Simulation summary

Formula; Symmetry; System; Method; Remark; Result
Ti9In4C6; P63/mmc, hexagonal; -; r2SCAN; -; "density ρ 6.02 g/cc; energy relative to the most stable decomposition products 10 meV atom⁻¹; atomisation energy per atom 5.96 eV atom⁻¹; DOS at the Fermi level 0.32 per eV per atom"
K2PbHgS4; I-42m; -; r²SCAN+rVV10; -; V/N 26 Å³/atom
Fe3Ni20B6; Fm-3m, cubic; -; r2SCAN; -; V/N 10 Å³/atom
YZrGe2; Amm2, orthorhombic; -; r²SCAN+rVV10; -; "elastic shear modulus 64 GPa; Young's modulus of elasticity 161 GPa"
MgBeGa; Pnma, orthorhombic; (100) surface; r2SCAN; -; E_surf 1.0 J m⁻²
alpha-BaHf(PO4)2; -; -; DD-r²SCANH with spin-orbit coupling; -; calculated band gap 8.9 eV
Ba3Fe2O5Br2; I213, cubic; -; r²SCAN+U+rVV10; -; B0 70 GPa
Hf5Ge2B8; P-6m2, hexagonal; -; PBEsol; -; "density ρ 10.78 g/cc; energy relative to the most stable decomposition products 57 meV atom⁻¹; DOS at the Fermi level 0.13 per eV per atom"
KGaAs2O7; P-1, triclinic; -; r2SCAN; -; "elastic shear modulus 38 GPa; Young's modulus of elasticity 92 GPa"
CaYAlGeO6; Pc, monoclinic; -; HSE06; -; formation enthalpy -2.9 eV atom⁻¹
InAl2Cl7; C2, monoclinic; -; r2SCAN; -; "self-trapping energy of the hole polaron 1.12 eV; self-trapped hole (STH) level above Ev 2.47 eV"
SmMnSi2; Cmcm, orthorhombic; -; r2SCAN; -; V/N 18 Å³/atom
NiZnAs; F-43m; -; revTPSS; -; formation enthalpy -0.2 eV atom⁻¹
Ni5Ge4Si; P21/c; -; r2SCAN; -; "density ρ 7.81 g/cc; energy relative to the most stable decomposition products 19 meV atom⁻¹; atomisation energy per atom 4.64 eV atom⁻¹; DOS at the Fermi level 0.28 per eV per atom"
Heusler Ru2HfSn; -; -; r²SCANh; -; "calculated smallest direct gap 0.38 eV; density ρ 12.73 g/cc; energy relative to the most stable decomposition products -185 meV atom⁻¹"
K2V2Mo2SiO12; P212121, orthorhombic; -; r²SCAN+rVV10; -; "density ρ 3.79 g/cc; energy relative to the most stable decomposition products 61 meV atom⁻¹; atomisation energy per atom 5.78 eV atom⁻¹"
MoSb2O8; P21; -; r2SCAN; -; calculated band gap 1.9 eV
Cu2ZnMo2O8; P21/c; -; r2SCAN; -; "elastic shear modulus 23 GPa; Young's modulus of elasticity 58 GPa"
Hf2O3S; P21/c; -; r2SCAN; -; formation enthalpy -3.2 eV atom⁻¹
CsGaPo2; I4/mcm; -; HSE06; -; formation enthalpy -0.7 eV atom⁻¹
GaAlS3; Cc, monoclinic; -; HSE06; -; calculated band gap 3.4 eV
MoSi2; Pnma; (103) surface; r2SCAN; -; E_surf 2.4 J m⁻²
Mo9O23F8; P1, triclinic; (001) surface; r²SCAN+U+rVV10; may be polar; E_surf 0.5 J m⁻²
CsSc9In8Hf3Se24; R-3m, rhombohedral; -; r²SCAN+rVV10; -; "density ρ 5.20 g/cc; energy relative to the most stable decomposition products 43 meV atom⁻¹; atomisation energy per atom 4.66 eV atom⁻¹"
Cu5CdV2O12; Pn-3, cubic; -; r2SCAN; -; formation enthalpy -1.3 eV atom⁻¹
Cu17SiP9; I-4m2, tetragonal; -; r2SCAN; -; "density ρ 6.27 g/cc; energy relative to the most stable decomposition products 31 meV atom⁻¹; atomisation energy per atom 3.86 eV atom⁻¹; DOS at the Fermi level 0.31 per eV per atom"
V3Ni10Cu5Pb2; Amm2; -; r2SCAN; -; formation enthalpy -0.1 eV atom⁻¹
CaAg2Sn2Cl8; Pnn2, orthorhombic; -; HSE06; -; calculated smallest direct gap 3.25 eV
Cu3Ge2Nb2O12; Pn-3, cubic; -; r²SCAN+U; -; "density ρ 5.99 g/cc; energy relative to the most stable decomposition products 30 meV atom⁻¹"
LiZn5Ti12O30; Amm2, orthorhombic; -; r2SCAN; the magnetic order is undecided; magnetization M 0.0 μ_B/atom
CaMg7Si8As16; P1; -; r2SCAN; -; energy relative to the most stable decomposition products 29 meV atom⁻¹
bismuth diselenide; P-3m1, trigonal; (11-22) surface; r²SCAN+rVV10; -; E_surf 0.2 J m⁻²